tetragonal Pd5AgSi [P4/mmm] was studied in PBEsol, where its K_0 equals 178 GPa.
cubic N2H8AtCl [F-43m] was studied in MS1, where its m_e* equals 0.32 m_e.
Within HSE06, Ba2Au [P-3m1] (remark: without LO-TO splitting) is found to have a highest phonon wavenumber at q = 0 (without LO–TO splitting) of 82 cm⁻¹.
Within HSE06, orthorhombic Pt2SiGe [Pmc21] is found to have a V/N of 15.6 A^3/atom.
tetragonal HfZr3Ge4Sb4 [I4mm] was studied in PBEsol, where its K_0 equals 110 GPa.
tetragonal MoTaNbC3 [P4mm] was studied in SOGGA, where its formation energy per atom equals -0.41 eV per atom.
hexagonal HfZr2 [P6/mmm] (-1.5% (0001) biaxial strain) was studied in PBEsol (remark: without LO-TO splitting), where its highest phonon wavenumber at q = 0 (without LO–TO splitting) equals 175 cm⁻¹.
Within PET-MAD-S 1.6 (machine-learned potential), tetragonal ZrIn2Ga [I4/mmm] (at a pressure of 1 GPa) (remark: without LO-TO splitting) is found to have a highest phonon wavenumber at q = 0 (without LO–TO splitting) of 195 cm⁻¹.
orthorhombic Sr2CuGa3 [Pmm2] was studied in r2SCAN, where its ρ(300 K) equals 32.8 μΩ cm.
trigonal Ag2AuSn2 [P3m1] (at a pressure of 3 GPa) was studied in PET-OMat-S (machine-learned potential) (remark: doubtful: the cells may differ in a second way, such as a distortion that only some of them made, so their differences needn't come from the stated change; without LO-TO splitting), where its highest phonon wavenumber at q = 0 (without LO–TO splitting) equals 157 cm⁻¹.
Within PET-OMAD-S (machine-learned potential), half-Heusler LiAlSn is found to have a formation energy per atom of -0.19 eV per atom.
Within HSE06, orthorhombic Ga3AlAs2Sb2 [Pmm2] is found to have a calculated direct gap E_g,dir of 0.809 eV, a direction-averaged hole mass m_h (harmonic mean) of 0.126 m_e, a G_VRH of 39.47 GPa, a Young's modulus (Voigt–Reuss–Hill average) of 97.76 GPa, a Poisson's ratio (Voigt–Reuss–Hill average) of 0.238 and an estimated Vickers hardness (empirical correlation) of 5.960 GPa.